Crystal  Symmetry  Case  Method  Remark  Substitution energy [eV]
BiInMg14  P-6m2  substitutional Ca on the Mg site (next to 1 Bi, 1 In and 10 Mg), sublattice concentration 1/42  SevenNet-l3i5 (machine-learned potential)  -  -0.33
Ni3In  Pm-3m  Ru substituting for In, 1 in 8  PET-OMat-S (machine-learned potential)  -  0.53
chalcopyrite zinc germanium arsenide  -  substitutional Ag on the Ge site, sublattice concentration 1/8  BEEF-vdW  doubtful: it includes the strain energy of another functional's geometry  1.79
ordered Ga0.5Al0.5P0.875As0.125  Cm  substitutional Si on the P site (site 6 of 7), sublattice concentration 1/21  PET-OMAD-S (machine-learned potential)  -  2.09
Y3Cu2Ga9  C2/m  Ge substituting for Ga (6-fold site), 1 in 18  DFT-HSE06  doubtful: it includes the strain energy of another functional's geometry  0.39
chalcopyrite AgGaS2  I-42d  Na substituting for Ga, 1 in 10  r2SCAN+SOC  -  2.01
chalcopyrite AgAlS2  I-42d  W substituting for Al, 1 in 10  MS0  doubtful: it includes the strain energy of another functional's geometry  5.10
Fe3Al2Si3  P-1  Se substituting for Si (11-fold site), 1 in 12  r2SCAN+rVV10  -  2.27
MoBi6O12  R-3  substitutional S on the O site (next to 2 Bi), sublattice concentration 1/24  DFT-HSE06  doubtful: the cells may differ in a second way, such as a distortion that only some of them made, so their differences needn't come from the stated change  2.15
RuZr6Te2  P31m  substitutional Se on the Te site, sublattice concentration 1/6  r2SCAN+SOC  doubtful: it includes the strain energy of another functional's geometry  -0.53
AlCoMn2  F-43m  substitutional Ru on the Co site, sublattice concentration 1/8  r2SCAN+rVV10  -  -0.30
SnPdScLi  F-43m  substitutional Tl on the Sn site, sublattice concentration 1/8  r2SCAN-L  doubtful: the cell isn't fully relaxed  1.16
InY3N2  P63/mmc  substitutional Hf on the Y site (6-fold site), sublattice concentration 1/18  DFT (LDA)  doubtful: it includes the strain energy of another functional's geometry  -0.06
SiC2N4  Pn-3m  substitutional Ru on the Si site, sublattice concentration 1/8  AM05  doubtful: it includes the strain energy of another functional's geometry  6.54
silver tetracyanoborate (AgBC4N4)  P-43m  substitutional Zn on the N site, sublattice concentration 1/16  DFT-PBEsol  -  5.29
strontium orthostannate (Sr2SnO4)  P42/ncm  substitutional Bi on the Sn site, sublattice concentration 1/4  DFT-PBEsol  -  2.94
orthorhombic perovskite BTO  -  substitutional S on the O site (next to 2 Ti), sublattice concentration 1/24  DFT-PBEsol  -  3.97
Pd4LaCa3  P4/mmm  substitutional Mg on the Ca site (next to 6 Ca and 8 Pd), sublattice concentration 1/12  rev-vdW-DF2  doubtful: it includes the strain energy of another functional's geometry  0.49
ordered Cd0.6Hg0.4S0.2Te0.8  P1  substitutional In on the Cd site (next to 4 Te), sublattice concentration 1/9  optB86b-vdW  doubtful: it includes the strain energy of another functional's geometry  0.57
TaW3  P4/mmm  Nb substituting for W (next to 8 W), 1 in 24  DFT-r2SCAN  -  -0.01
ordered Cd0.25Zn0.75S0.5Te0.5  Cm  substitutional Cu on the Zn site (site 6 of 6), sublattice concentration 1/12  PBEsol+D3  doubtful: it includes the strain energy of another functional's geometry  0.96
AuRbC2  P4/mmm  substitutional Ba on the Rb site, sublattice concentration 1/8  PET-OMat-S (machine-learned potential)  -  -1.47
Cs2LiBiCl6  Fm-3m  Zr substituting for Bi, 1 in 4  SevenNet-0 (machine-learned potential)  -  -3.67
cubic Laves phase Cr2Nb  -  substitutional In on the Cr site, sublattice concentration 1/16  DFT (LDA)  doubtful: it includes the strain energy of another functional's geometry  1.01
IrNiGe2Si2  R-3m  Bi substituting for Ge, 1 in 8  DFT-HSE06  -  1.64
CrW4Ta3  P4/mmm  substitutional Mn on the Cr site, sublattice concentration 1/4  DFT-PBEsol  -  0.09
In6P3AsSb2  Pm  substitutional N on the P site (site 2 of 3), sublattice concentration 1/6  DFT-r2SCAN  -  1.92
copper(I) tetracyanoborate (CuBC4N4)  P-43m  substitutional Hf on the Cu site, sublattice concentration 1/4  DFT-PBEsol  -  0.61
hexagonal WSi2  P6222  Br substituting for Si, 1 in 18  r2SCAN+rVV10  doubtful: it includes the strain energy of another functional's geometry  5.66
Al3Ti10Sb3  P-62m  substitutional Cd on the Sb site, sublattice concentration 1/6  DFT-PBEsol  -  2.10
wurtzite-stannite Cu2MgSiS4  -  substitutional Ag on the Cu site, sublattice concentration 1/8  DFT-HSE06  doubtful: it includes the strain energy of another functional's geometry  0.47
1T-hafnium ditelluride  P-3m1  substitutional Sr on the Hf site, sublattice concentration 1/9  HSE06+D3(BJ)  -  0.85